Computed values

formula & space group & system & theory & remark & result \\
\hline
KSrBi$_2$O$_6$ & R3 & - & r2SCAN meta-GGA & - & mass density 6.32 g/cc; energy above the convex hull of competing phases 63 meV atom⁻¹; cohesive energy per atom 4.02 eV/atom; density of states at the Fermi level 0.28 per eV per atom \\
W$_4$TcP$_5$ & P$\bar{6}$m2 & (10$\bar{1}$3) slab & PET-MAD (on structures that it relaxed, not DFT) & - & energy barrier for dissociating gaseous N$_2$ on the surface from a machine learning force field (MLFF), with structures optimised by the same model 0.26 eV; N$_2$ dissociation barrier from the adsorbed state, with energies and relaxed structures from a machine-learned interatomic potential 1.88 eV \\
Ruddlesden–Popper Cs2SnI2Cl2 & I4/mmm & (001) surface & vdW-DF-cx & - & specific surface energy 0.13 J/m^2 \\
PbMnO3 & P4mm & - & r2SCAN+U & - & net magnetic moment μ 0.60 μB/atom \\
Y4Ni4I & P-3m1 & - & r2SCAN+rVV10 & - & computed electronic band gap 0.00 eV \\
Lu$_2$Ta$_{15}$Rh$_3$ & P4/mmm & spin polarisation off & r2SCAN meta-GGA & - & formation energy -0.26 eV/atom \\
Pb3Mg4TiO12 & R3 & - & r2SCAN+rVV10 & - & mass density 6.94 g/cc; energy above the convex hull of competing phases 27 meV atom⁻¹; cohesive energy per atom 4.97 eV/atom \\
Na$_2$MgF$_4$ & I4/mmm & - & r2SCAN meta-GGA & - & computed electronic band gap 6.86 eV \\
TmPt$_2$Sn & P6$_3$/mmc & - & r2SCAN meta-GGA & 4f moments left out & net magnetic moment μ 0.00 μB/atom \\
ScNi4Al8 & I4/mmm & - & r2SCAN meta-GGA & - & mass density 4.60 g/cc; energy above the convex hull of competing phases 8 meV atom⁻¹; cohesive energy per atom 4.56 eV/atom; density of states at the Fermi level 0.34 per eV per atom \\
IrTe2 & P-1 & (01-1) surface & PET-MAD, on a structure that it relaxed and DFT didn't & - & E$_{ads}$(O) (MLIP relaxation and energy) 1.79 eV; OH adsorption energy from relaxation with a machine-learned potential 0.76 eV; oxygen adsorption energy minus OH adsorption energy, relaxed and evaluated with a machine-learning interatomic potential 1.03 eV \\
TiC/HfO$_2$/SiO$_2$ interface model with HfO$_2$ and SiO$_2$ thicknesses of 1.8 and 0.74 nm, 1 Sc in its cap plane and 3 N in its oxygen plane & - & - & LDA & - & V$_{GS}$(th) 0.330 V; sheet carrier concentration in the channel 5.32 10¹²/cm²; Φ$_m$,eff 4.54 eV; work per unit area to separate the interface into two free surfaces 9.06 J/m^2 \\
Ba$_2$Bi$_2$O$_5$ & P2$_1$/c & - & r2SCAN+rVV10 & - & atomic volume 18.3 Å^3/atom \\
ReAlSi & P4/nmm & - & r2SCAN meta-GGA & - & mass density 9.89 g/cc; energy above the convex hull of competing phases -86 meV atom⁻¹; cohesive energy per atom 5.79 eV/atom \\
DyCoGe$_3$ & I4mm & - & r2SCAN meta-GGA & - & formation energy -0.48 eV/atom \\
SrCdClF3 & P4/nmm & - & r2SCAN+rVV10 & - & computed min. direct gap 3.40 eV \\
YOsSi & P4/nmm & (001) slab & r2SCAN meta-GGA & - & workfunction 2.60 eV \\
AcRuGa2 & Cmcm & - & r2SCAN meta-GGA & - & mass density 8.69 g/cc; energy above the convex hull of competing phases 1 meV atom⁻¹; cohesive energy per atom 4.45 eV/atom; density of states at the Fermi level 0.54 per eV per atom \\
LaIrIn & P$\bar{6}$2m & - & r2SCAN meta-GGA & - & computed electronic band gap 0.00 eV \\
YInO$_2$ & R$\bar{3}$m & - & r2SCAN meta-GGA & - & formation energy -2.60 eV/atom \\
SiF$_2$BrI system & - & - & r2SCAN-D4 & - & U$_{latt}$ 46.5 kJ/mol; volume per mole 80.9 cm³/mol; mass density 3.37 g/cc \\
LuNiGa$_5$ & P4/mmm & - & r2SCAN meta-GGA & - & mass density 8.34 g/cc; energy above the convex hull of competing phases -6 meV atom⁻¹; cohesive energy per atom 3.77 eV/atom; density of states at the Fermi level 0.36 per eV per atom \\
La2O2Se & P-3m1 & - & r2SCAN+rVV10 & - & net magnetic moment μ 0.00 μB/atom \\
NiCu$_3$Al$_7$ & Cm & - & r2SCAN meta-GGA & - & mass density 4.44 g/cc; energy above the convex hull of competing phases 25 meV atom⁻¹; cohesive energy per atom 4.07 eV/atom; density of states at the Fermi level 0.20 per eV per atom \\